Computed values

| formula | space group | system | functional | remark | result |
|---|---|---|---|---|---|
| rhombohedral CoPtF6 | R-3 | substitutional Ga impurity at the Co site, 1 of 4 replaced | SCAN+rVV10 | doubtful: it includes the strain energy of another functional's geometry | ΔE_sub -0.78 eV |
| tetragonal GaGe2Bi(110) | I-42d | d_slab = 10.6 Å | WC | - | D(E) averaged from about 0.2 eV below to about 0.2 eV above E_F 0.213 states/eV per atom |
| monoclinic Pb4O2SBr2 | C2/m | - | HISS | - | electron effective mass m* 0.29 m_0 |
| Ru4Ni3 | C2/m | (001) surface, 7.6 Å film | DFT (PBEsol) | - | D(E) averaged from about 0.2 eV below to about 0.2 eV above E_F 1.404 states/eV per atom |
| YZrN2 | R-3m | Hf substituting for Zr, 1 in 7 | r2SCAN meta-GGA | - | D(E) averaged from about 0.4 eV below to about 0.4 eV above E_F 0.215 states/eV per atom |
| monoclinic Ti2Nb2CN3 | C2/m | - | HSEsol | - | computed energy gap 0.00 eV |
| monoclinic Sc4Al3N7 | Cm | neutral Sc vacancy (site 1 of 4), supercell size: 42 atoms | r²SCAN+D3(BJ)-ATM | - | largest atomic spin magnetic moment 0.206 μ_B |
| Ga3P2As | P63mc | - | M08-SO | - | computed widest DOS gap near the Fermi level E_F 3.679 eV; computed energy gap between occupied and unoccupied states 3.679 eV |
| monoclinic BaV3O8 | P2_1/m | substitutional F impurity at the O site (site 3 of 6), 1 of 32 replaced | HSE06 hybrid DFT | - | ΔE_sub -0.01 eV |
| monoclinic HfGeSiN4 | Cm | - | r²SCANh | - | computed widest DOS gap near the Fermi level E_F 3.092 eV; computed energy gap between occupied and unoccupied states 3.092 eV |
| tetragonal Cu2CrS4 | I-42m | isolated sheet, 3-layer | r²SCAN+rVV10 | - | computed minimum vertical band gap 0.775 eV |
| HfZr2PtAu2Al3 | Amm2 | Ag substituting for Au, 12.5% Ag | r²SCAN+SOC | - | D(E) averaged from about 0.4 eV below to about 0.4 eV above E_F 0.371 states/eV per atom |